{"formula": "(110) RuIrCuAl surface", "sg": "P4mm", "case": "4.0-Å-thick slab", "xc": "DFT-r2SCAN", "mean distance to the nearest neighbour [Å]": 2.465, "distance between the film's outermost nuclei [Å]": 2.505, "shortest distance between two atoms [Å]": 2.428}